Simulation summary

cubic ordered Ga0.25Al0.75P (P-43m), sodium replacing aluminum, alloy with ordered site occupancies; HSE06 hybrid DFT; distance from the Na atom to its nearest neighbour, P (charge +1): 2.69 Å; displacement of the Na atom from the lattice site (charge +1): 0.16 Å; distance from the Na atom to its nearest neighbour, P (charge 0): 2.62 Å; displacement of the Na atom from the lattice site (charge 0): 0.25 Å; distance from the Na atom to its nearest neighbour, P (charge -1): 2.59 Å; displacement of the Na atom from the lattice site (charge -1): 0.19 Å